Computed values

r2SCAN+D3(BJ) predicts that Ge4Ga4Bi4Se3S (space group P3m1) has a ΔHf of -0.22 eV/atom.
DFT-PBEsol gives Pb substituting for In (next to 1 As and 3 Sb) in In3Ga2AsSb4 (space group P1) (1 in 9) (remark: doubtful) an energy of substitution of 0.89 eV.
HSE12 predicts that a substitutional Li impurity at the vanadium site in tetragonal tantalum vanadium oxide (Ta₂VO₆) (space group P4₂/mnm, tetragonal) (1 in 4) (remark: not the ground state) has a total spin magnetic moment of the cell of 8 Bohr magnetons and a maximum atom-resolved spin moment of 2.365 Bohr magnetons.
DFT-HSE06 predicts that the (010) surface plane of orthorhombic Au-In-Bi compound Au₃In₂Bi (space group Cmcm, orthorhombic) (7.7 Å film) (remark: doubtful: it includes the strain energy of another functional's geometry) has a γ_surf of 0.66 J m⁻².
DFT-r2SCAN gives tetragonal ordered Rb₀.₅Li₀.₅Br (space group P4/nmm, tetragonal) a ΔHf of -1.95 eV/atom.
TASK gives a substitutional Se impurity at the As site (site 2 of 3) in tetragonal indium aluminum arsenide (InAl₅As₆) (space group P4̄m2, tetragonal) (1 in 12) a calculated largest spacing between adjacent energy levels near the Fermi level of 1.859 eV and a calculated gap between the highest occupied and lowest unoccupied levels of 0.000 eV.
BEEF-vdW predicts that monoclinic Zr-Ti-Pt-Ni compound Zr₅TiPt₄Ni₂ (space group Pm, monoclinic) has a density of states N(E) averaged over approximately EF ± 0.4 eV of 0.815 states/eV per atom.
DFT-r2SCAN gives a neutral O interstitial in hexagonal calcium copper arsenide (CaCuAs) (space group P6̄m2, hexagonal) (24-atom cell) a largest atomic shift in the host crystal of 0.173 Å.
DFT-r2SCAN predicts that the (110) surface plane of cubic francium sodium iron chloride (Fr₂NaFeCl₆) (space group Fm3̄m, cubic) (14.6 Å film) has a maximum atom-resolved spin moment of 4.066 Bohr magnetons.
r2SCAN-L gives tetragonal indium germanide (In₃Ge) (space group I4/mmm, tetragonal) a mean atomic volume of 25.2 Å³ per atom.
HSE06+D3 gives SbH4Br (space group P4/nmm) a lattice constant a of 6.268 Å, a c of 4.679 Å, a density of 3.716 g/cm3, a mean nearest-neighbour distance of 1.841 Å and an average distance from Br to its 4 nearest neighbors of 2.649 Å.
r2SCAN+D3(BJ) predicts that hexagonal AlYCO (space group P6₃mc, hexagonal) has an electron band mass of 0.48 m0.
DFT-HSE06 predicts that the (001) surface of Sr8N4O (space group F-43m) (16.2 Å film) (remark: doubtful: it includes the strain energy of another functional's geometry) has a γ_surf of 0.47 J m⁻².
DFT-PBEsol gives a substitutional K impurity at the Cs site (next to 1 Bi, 4 Cs, 3 Rb and 3 Sb) in hexagonal Cs₄Rb₂SbBi (space group P6̄m2, hexagonal) (1 in 16) an energy of substitution of 0.12 eV.
PET-OMat-S (machine-learned potential) predicts that Ta substituting for Sc in ScNi2P2 (space group P-3m1) (1 in 6) has an energy of substitution of 1.50 eV.
DFT-r2SCAN gives trigonal Lu-Ag-Sn compound LuAgSn (space group P31m, trigonal) a density of states N(E) averaged over approximately EF ± 0.4 eV of 0.156 states/eV per atom.
HISS predicts that the (100) surface plane of tetragonal rubidium silver gold hydride (Rb₂AgAuH₆) (space group I4/mmm, tetragonal) (11.7 Å film) (remark: doubtful: it includes the strain energy of another functional's geometry) has a γ_surf of 0.15 J m⁻².
r2SCAN+SOC predicts that Ti4NbN4 (space group I4/m) has a density of states N(E) averaged over approximately EF ± 0.4 eV of 0.427 states/eV per atom.
BEEF-vdW gives a neutral S vacancy (site 2 of 2) in ZnGa2S2Te2 (space group P1) (35-atom cell, from the pure elements) (remark: doubtful: it includes the strain energy of another functional's geometry) an energy of formation of 2.30 eV.
DFT-r2SCAN gives La2PdAu3Ge4 (space group P4mm) a lattice constant a of 4.465 Å and a c of 10.34 Å.
HISS predicts that the (110) surface plane of tetragonal Y-Pt-In compound Y₂PtIn (space group P4/mmm, tetragonal) (5.0 Å film) has a workfunction of 3.23 eV.
DFT-PBEsol gives Ba2CN2I2 (space group C2/m) a mean atomic volume of 28.7 Å³ per atom.
MS0 predicts that a substitutional Sb impurity at the P site in rocksalt indium monophosphide (1 in 16) (remark: doubtful: it includes the strain energy of another functional's geometry) has an energy of substitution of 0.24 eV.
SevenNet-l3i5 (machine-learned potential) predicts that a substitutional Mn impurity at the Ti site in cubic Ti-Ta-Cr compound TiTaCr₄ (space group F4̄3m, cubic) (1 in 4) has an energy of substitution of 1.08 eV.